{"formula": "tetragonal Ga2 Rh3 V1", "sg": "P4/mmm", "case": "(110) surface plane, 8.0 Å film", "xc": "vdW-DF3-opt2", "E_vac − E_F [eV]": 4.94}
{"formula": "CeSn", "sg": "P63/mmc", "case": "(10-10) surface, 7.5 Å film", "xc": "DFT (PBEsol)", "E_vac − E_F [eV]": 4.40}
{"formula": "monoclinic Nb1 Te4 W1", "sg": "Cm", "case": "atomically thin sheet, 2 layers", "xc": "rev-vdW-DF2", "E_vac − E_F [eV]": 5.19}
{"formula": "tetragonal Hf3 Mn2 Pd1", "sg": "P4/mmm", "case": "(110) surface plane, 9.0 Å film", "xc": "DFT (PBEsol)", "E_vac − E_F [eV]": 4.26}